Mg2NiN2 (Fmmm, no. 69) / r2SCAN+rVV10 / ΔHf -0.58 eV atom⁻¹
Sr2SnI6 (C2/m) / optB86b-vdW (remark: doubtful: it includes the strain energy of another functional's geometry) / ΔHf -1.67 eV atom⁻¹
La2CuAg (R3m, no. 160) / HSE / ΔHf -0.02 eV atom⁻¹
Ba4C3F (Pm-3m, no. 221) / HSE (remark: doubtful: it includes the strain energy of another functional's geometry) / ΔHf 0.44 eV atom⁻¹
Nb3VAu4 (I4/mmm) / PET-OMat-S (machine-learned potential) / ΔHf -0.06 eV atom⁻¹
CdHgZn4S6 (P3m1) / LDA / ΔHf -0.71 eV atom⁻¹
RuPtAl2 (P4/mmm) / r2SCAN+SOC / ΔHf -1.00 eV atom⁻¹
La2Rh3Al (R-3m) / HSE (remark: doubtful: it includes the strain energy of another functional's geometry) / ΔHf -1.03 eV atom⁻¹
ReAlGe (P4/nmm, no. 129) / AM05 (remark: doubtful: it includes the strain energy of another functional's geometry) / ΔHf -0.26 eV atom⁻¹
HfZrMoPt (P4mm) / r²SCAN / ΔHf -0.65 eV atom⁻¹
HfTiSi (I4/mmm, no. 139) / PET-OMat-S (machine-learned potential) / ΔHf -0.72 eV atom⁻¹
Ga4AlN2As3 (R3m, no. 160) / HSE (remark: doubtful: it includes the strain energy of another functional's geometry) / ΔHf -0.22 eV atom⁻¹
RbIrS2 (R-3m, no. 166) / PET-MAD-S 1.6 (machine-learned potential) / ΔHf -0.85 eV atom⁻¹
Zn4SSeTe2 (Cm, no. 8) / vdW-DF3-opt2 / ΔHf -0.54 eV atom⁻¹
Cd6Si2N (Fm-3m) / LDA (remark: doubtful: it includes the strain energy of another functional's geometry) / ΔHf 0.43 eV atom⁻¹
In4B2As3Sb3 (P3m1, no. 156) / rev-vdW-DF2 / ΔHf 0.36 eV atom⁻¹
NaLiV2S4 (P-3m1) / r²SCAN / ΔHf -1.29 eV atom⁻¹
GaScSeTe2 (R-3m, no. 166) / rVV10 / ΔHf -0.74 eV atom⁻¹
ScRhZn2Cd2 (Imm2, no. 44) / AM05 / ΔHf -0.24 eV atom⁻¹
LiCuGa2S4 (I-4) / PBEsol+D3(BJ) (remark: doubtful: it includes the strain energy of another functional's geometry) / ΔHf -0.89 eV atom⁻¹
La2InCu (Fm-3m, no. 225) / MACE-MPA-0 (machine-learned potential) / ΔHf -0.28 eV atom⁻¹
HfTi2Os3Al6 (Imm2) / vdW-DF3-opt1 / ΔHf -0.48 eV atom⁻¹
AlSiP (R3m, no. 160) / optB88-vdW (remark: doubtful: it includes the strain energy of another functional's geometry) / ΔHf -0.43 eV atom⁻¹
K3SbS2Se2 (Fmm2) / PET-OMAD-S+D3(BJ) (machine-learned potential) / ΔHf -0.93 eV atom⁻¹